According to LDA, perovskite SrTiO3 with 1 Ga for Ti and 1 F for O in 8 formula units (lowest arrangement found, stress-free, space group Pm, pseudocubic axes a ≤ b ≤ c, single domain at 0 K and fixed strain) (remark: the same calculation in r2SCAN+rVV10 missed its lab check; the cell is polar, so this may be a frozen ferroelectric's response; omits the quantum motion that keeps real SrTiO3 non-polar) has a mean static relative permittivity of 168, an ε_a(0) of 160, a static permittivity ε_b of 186 and a static ε_r along c of 159. At the r2SCAN+rVV10 level, polar orthorhombic ZrO₂ (space group 29) with a cation-site Ge fraction of 6.25% ((111) film, in-plane biaxial strain -1%, a single quasi-random Zr₃₀Ge₂O₆₄ configuration) (remark: not checked against measurements) shows a mean static relative permittivity at constant strain of 26.3, a low-frequency dielectric constant along the growth direction at constant strain of 28.2, a mean optical dielectric constant of 4.99, a static dielectric tensor component ε_11 at fixed strain, with 1 along the long axis a of 20.1, an ε_22(0), electronic plus ionic, at fixed strain of 27.7 and an ε_33^S (static, polar axis c) of 31.0. According to r2SCAN+rVV10, the polar Pca2₁ phase of ZrO₂ with 12.5 cat.% Sc and F on 6.25% of anion sites (zero stress, one Zr₂₈Sc₄O₆₀F₄ special quasirandom structure (SQS)) has a mean static relative permittivity at constant strain of 23.2, a static dielectric tensor component ε_11 at fixed strain, with 1 along the long axis a of 20.2, an ε_22(0), electronic plus ionic, at fixed strain of 24.1 and an ε_33^S (static, polar axis c) of 25.4. According to LDA, SrTiO₃ (perovskite) ((001) epilayer with 0% strain along both in-plane directions, space group P1, referred to pseudocubic axes a ≤ b, monodomain, constant strain, 0 K) (remark: the same calculation in r2SCAN+rVV10 missed its lab check; a very soft mode makes the permittivity uncertain normal to the film; functionals disagree on how polar it is; the cell is polar, so this may be a frozen ferroelectric's response; its symmetry isn't settled; omits the quantum motion that keeps real SrTiO3 non-polar) has a mean static relative permittivity of 1840, a static ε_r perpendicular to the film surface of 580, an ε_a(0) of 2380, a static permittivity ε_b of 2570 and a static ε_r along c of 570. At the LDA level, perovskite BaTiO3 with 2 Hf for Ti in 8 formula units (one quasi-random cell, stress-free, space group Cm, pseudocubic axes a ≤ b ≤ c, single domain at 0 K and fixed strain) (remark: the same calculation in r2SCAN+rVV10 missed its lab check; the cell is polar, so this may be a frozen ferroelectric's response) shows a mean static relative permittivity of 50.5, an ε_a(0) of 60.4, a static permittivity ε_b of 60.4 and a static ε_r along c of 30.8. At the PBEsol level, a coherent rutile TiO₂/ZrO₂ multilayer with periodic (110) stacking (1 and 3 cation planes in turn, stress-free, space group Pm, the ideal rutile cell's axes a ≤ b, single domain at 0 K and fixed strain) (remark: the same calculation in r2SCAN+rVV10 missed its lab check; the cell is polar, so this may be a frozen ferroelectric's response; undoped rutile TiO2 comes out much too soft) shows a mean static relative permittivity of 37.8, an out-of-plane static dielectric constant of 43.3, an ε_a(0) of 40.0, a static permittivity ε_b of 40.0 and a static ε_r along c of 33.5. According to r2SCAN+rVV10, tetragonal P42/nmc Hf₀.₅Zr₀.₅O₂ with Be substituting 3.12% of the cation sites and charge-compensating vacancies on 1.56% of the O sites (epitaxial constraint: polar phase (111), biaxial strain 0%, orientation of lowest energy for this phase, 1 SQS, Zr₁₆Hf₁₅BeO₆₃) (remark: this method missed its lab check; the tetragonal cell is distorted, and is tetragonal only on average) has a mean static relative permittivity at constant strain of 63.9, an out-of-plane static dielectric constant (constant strain, fourfold axis ~55° from the surface normal) of 40.9, a smallest principal component of the clamped static dielectric tensor of 19.9, an intermediate principal static κ at fixed strain of 47.7 and a largest eigenvalue of the static dielectric tensor at fixed strain of 124.2. According to LDA, Hf₀.₅Zr₀.₅O₂ with the monoclinic P21/c structure, Ca acceptors on 3.12% of the cation sublattice, O-site vacancies (1.56%) providing charge compensation (epitaxial constraint: polar phase (111), biaxial strain +2%, orientation of lowest energy for this phase, 1 SQS, Zr₁₆Hf₁₅CaO₆₃) (remark: not checked against measurements) has a mean static relative permittivity at constant strain of 19.3, a zero-frequency out-of-plane permittivity, strain-clamped, with long axis roughly 55° and twofold axis roughly 55° from the film normal and the normal in the obtuse monoclinic angle of 20.1, a mean optical dielectric constant of 5.24, a smallest principal component of the clamped static dielectric tensor of 16.4, an intermediate principal static κ at fixed strain of 20.4 and a largest eigenvalue of the static dielectric tensor at fixed strain of 21.1. At the r2SCAN level, tetragonal P42/nmc HfO₂ with Si substituting 6.25% of the cations (epitaxial constraint: polar phase (111), biaxial strain +1%, orientation of lowest energy for this phase, 1 SQS, Hf₃₀Si₂O₆₄) (remark: the same calculation in r2SCAN+rVV10 missed its lab check; the tetragonal cell is distorted, and is tetragonal only on average) shows a mean static relative permittivity at constant strain of 34.6, an out-of-plane static dielectric constant (constant strain, fourfold axis ~55° from the surface normal) of 49.1, a smallest principal component of the clamped static dielectric tensor of 20.7, an intermediate principal static κ at fixed strain of 30.5 and a largest eigenvalue of the static dielectric tensor at fixed strain of 52.6. At the HSE06 level, HfO₂ with the monoclinic P21/c structure, Be acceptors on 6.25% of the cation sublattice, O-site vacancies (3.12%) providing charge compensation (zero stress, one Hf₃₀Be₂O₆₂ special quasirandom structure (SQS)) shows a mean static relative permittivity at constant strain of 15.7, a smallest principal component of the clamped static dielectric tensor of 13.7, an intermediate principal static κ at fixed strain of 16.1 and a largest eigenvalue of the static dielectric tensor at fixed strain of 17.3. At the r2SCAN+rVV10 level, monoclinic (P21/c) ZrO2 with N on 3.12% of the anion sites and F on 3.12% of the anion sites (fully relaxed Zr₃₂O₆₀N₂F₂ supercell) shows a mean static relative permittivity at constant strain of 19.5, a smallest principal component of the clamped static dielectric tensor of 16.3, an intermediate principal static κ at fixed strain of 20.7 and a largest eigenvalue of the static dielectric tensor at fixed strain of 21.5. According to r2SCAN+rVV10, polar orthorhombic (Pca21) HfO2 with Zr on 50% of the cation sites (stress-free, one quasi-random Hf16Zr16O64 cell) has a mean static relative permittivity at constant strain of 22.9, a static dielectric tensor component ε_11 at fixed strain, with 1 along the long axis a of 20.0, an ε_22(0), electronic plus ionic, at fixed strain of 24.8 and an ε_33^S (static, polar axis c) of 23.8.